Simulation summary

When Ta2VWN4 (space group P3m1) (-2.4% biaxial strain in the (0001) plane) is calculated with r2SCAN meta-GGA, the strain perpendicular to the (0001) plane is 1.080 %.
We ran HSE06 hybrid DFT on LiN3 (space group R-3m) (shear strain of +3.38% between the [0001] and [1-100] directions) and found that its calculated lowest direct band-gap energy E_dir is 5.385 eV.
When Zn6Te5O (space group I222) is calculated with DFT (PBEsol), the E_f is -0.35 eV/atom.
We ran DD-RSH-CAM on SnZnF6 (space group R-3) and found that its calculated band-gap energy is 10.30 eV.